Computed values

Formula & Functional & Remark & φ$_{Bn}$ [eV] & φ$_{Bp}$ [eV] \\
\hline
YMg (110) [Pm$\bar{3}$m] contact on NiSi$_3$P$_4$ (102) [I$\bar{4}$2m] & r2SCAN+rVV10 with HSE06 band edges & this method failed a lab check: a barrier's change between two metals on one substrate & 0.39 & 0.52 \\
gallium arsenide (110)/platinum silicide interface & r2SCAN with HSE06 band edges & this method failed a lab check: a barrier's change between two contacts on one III–V crystal; this method failed a lab check: a barrier's change between two nitrides or other such compounds on Si or Ge & 0.65 & 0.57 \\
silicon (001)/gadolinium disilicide interface, with interfacial As & r2SCAN with HSE06 band edges & this method failed its lab check; 4f levels left out & 0.41 & 0.71 \\
vanadium aluminum carbide (0001) [P6$_3$/mmc] contact on hafnium trisulfide (001) [P2$_1$/m] & r2SCAN+rVV10 with HSE06 band edges & this method failed a lab check: a barrier's change between two metals on one substrate & 0.00 & 1.94 \\
InAlP$_2$ (001)/zirconium monogermanide interface & r2SCAN with HSE06 band edges & this method failed its lab check & 1.09 & 1.14 \\
YIr on AlN(10-10) & r2SCAN with HSE06 band edges & this method failed its lab check & 2.44 & 3.17 \\
InAlAs$_2$ (110)/barium interface & r2SCAN with HSE06 band edges & this method failed a lab check: a barrier's change between two contacts on one III–V crystal; this method failed a lab check: a barrier's change between two nitrides or other such compounds on Si or Ge & 0.26 & 1.10 \\
Fe on β-Ga2O3(001) & r2SCAN with HSE06 band edges & this method failed its lab check & 0.56 & 3.62 \\